First-principles data

formula	theory	remark	sheet density [10¹²/cm²]	barrier height (mean) [eV]	minimum rumpling of a nitride plane [Å]	two-dimensional electron gas (2DEG) depth [Å]	subband splitting ΔE [eV]
TiC contact on +0%-strained GaN with a 10 ML AlN interlayer and In in channel plane 4	PBE	planes in order from the GaN	10.3	2.24	0.58	8.06	0.979